Simulation summary

compound; symmetry; system; functional; remark; result
L11 CuNi; R-3m, #166; (11-20) face, 6.2 Å thick film; PBEsol; -; surface energy γ 2.35 J/m2
yttrium diboride; -; film, in (11-20) orientation,, roughly 12 Å in thickness, outermost Y sites occupied by Lu; PBEsol; -; theoretical E_gap 0.00 eV
tantalum carbide; P6₃mc, #186; neutral Ta vacancy (site 2 of 3), 36-atom host supercell; PBE; -; mean density of states in a window of roughly ±0.4 eV centred on E_F 0.403 states/eV per atom
NbV₂C₃; P-3m1, #164; -; MACE-MPA-0 (machine-learned potential); -; enthalpy of formation -0.44 eV per atom
R-phase bismuth ferrite; -; -; PBEsol; "not the ground state; doubtful"; "mean density of states in a window of roughly ±0.4 eV centred on E_F 0.512 states/eV per atom; spin polarization near the Fermi level -40.50 %"
r-BN; R3m; sheet, 1 layer; rev-vdW-DF2; -; cleavage energy 0.36 J/m2
Ga₃AsSb₂; P3m1, #156; S substitutional on Sb (site 2 of 2), on 1 of 8 sublattice sites; PBEsol; -; "lattice constant a 4.202 Å; c 10.26 Å; average bond length at the dopant site (4 nearest neighbors) 2.494 Å; lattice volume change on a per-atom basis -1.650 %"
ZnMg₂O₃; Immm, #71; (001) face, 4.5 Å thick film; SevenNet-0 (machine-learned potential); -; surface energy γ 2.16 J/m2
CrMoCN; P-6m2; -; PBEsol; -; lowest zone-centre optic mode frequency (negative when imaginary) 141.3 cm⁻¹
NiPtCoFe; Pmmm, #47; Al substitutional on Co, on 1 of 8 sublattice sites; PBEsol; -; substitution energy E_sub -1.48 eV
In₂Cu₂SSe₃; C2, #5; As substitutional on Se (site 2 of 2), 8.33% As doping; PBE; -; "lattice constant a 13.03 Å; lattice parameter b 5.767 Å; c 5.778 Å; average bond length at the dopant site (4 nearest neighbors) 2.500 Å; lattice volume change on a per-atom basis 0.051 %"
Al₂Ga₂P₃As; Cm, #8; (010) face, 9.8 Å thick film; RPBE; -; CBM depth below vacuum 3.84 eV
SnPbO₂; P4mm, #99; nanosheet, 3 ML; HSE06@PBE; -; theoretical direct band gap 1.024 eV
wurtzite GaN; P63mc; neutral N vacancy, under +2% of biaxial strain in the (0001) plane, 36-atom cell; PBE; doubtful; "total magnetization of the cell 0.480 μB; maximum local spin moment 0.050 μB"
TiZr₃O₈; I-42m, #121; neutral Ti self-interstitial, 24-atom host supercell; LDA; -; "theoretical largest spacing between adjacent energy levels near the Fermi level 2.165 eV; theoretical E_LUMO − E_HOMO 0.457 eV"
Ga₄InAs₅; R3m, #160; -; PET-OMat-S (machine-learned potential); -; C44 29.65 GPa
Sn₂ZnCdO₆; R3, #146; -; PBEsol; -; hole effective mass (harmonic mean over directions) 2.465 m_e
NiCoSi₄; P4/nmm, #129; Ge substitutional on Si (next to 2 Co, 2 Ni and 6 Si), on 1 of 32 sublattice sites; PBE; doubtful: it includes the strain energy of another functional's geometry; substitution energy E_sub 0.67 eV
PtSnS₂Se₂; P2/m, #10; nanosheet, 3 ML; r²SCAN+rVV10; -; electron effective mass 0.56 m_e
ZnCu₄; I4/m, #87; -; PBE; -; "lattice constant a 5.800 Å; c 3.686 Å; density ρ 8.561 g/cm³; mean nearest-neighbor separation 2.575 Å; minimum atomic pair distance r_min 2.571 Å"
Hf₃Si₃N₈; Imm2, #44; -; PBEsol; -; electron effective mass 0.52 m_e
CuAu-ordered silver indium selenide; -; -; r²SCAN; -; "shear modulus (VRH average) 13.71 GPa; Young's modulus E in the Hill approximation 37.79 GPa; C11 77.28 GPa; C12 31.01 GPa; C13 45.42 GPa; C33 65.78 GPa"
AuCoSb₄; P2/m, #10; (110) face, 6.3 Å thick film; PBEsol; -; surface energy γ 0.63 J/m2
Al₃NPAs; Imm2, #44; neutral As self-interstitial, 30-atom host supercell; r²SCAN; -; displacement d_max of the most displaced host atom 1.119 Å